Simulation summary

HSE06 predicts that SrNb2Se4 (Pbcm) has a calculated direct gap E_g^dir of 1.20 eV, a crystallographic density D_x of 5.90 g/cm3 and an energy relative to competing phases of 19 meV per atom.
HSEsol gives CuSi2P3 (Cmc21) a calculated direct gap E_g^dir of 1.63 eV, a crystallographic density D_x of 3.34 g/cm3 and an energy relative to competing phases of 8 meV per atom.
HSEsol predicts that KCaBrCl₄ (#62) has a calculated direct gap E_g^dir of 3.51 eV, a calculated band gap in the presence of spin-orbit coupling of 3.43 eV, a crystallographic density D_x of 2.17 g/cm3 and an energy relative to competing phases of 46 meV per atom.
HSE06 predicts that ErGaO3 (P63cm) (remark: 4f levels left out) has a calculated direct gap E_g^dir of 4.80 eV.